crystal & space group & theory & result \\
\hline
Pb$_{4}$O$_{2}$SBr$_{2}$ & C2/m & r2SCAN+rVV10 & a 15.74 Å; cell parameter along the b axis 4.000 Å; lattice parameter c 7.592 Å; volumetric mass density 7.702 g/cc; average nearest-neighbor distance ⟨d$_{NN}$⟩ 2.541 Å; cell angle beta (conventional cell) 108.3 ° \\
Mg$_{2}$RhAu & Fm-3m & DFT (r2SCAN) & a 6.324 Å; volumetric mass density 9.153 g/cc; average nearest-neighbor distance ⟨d$_{NN}$⟩ 2.738 Å; smallest interatomic separation 2.738 Å \\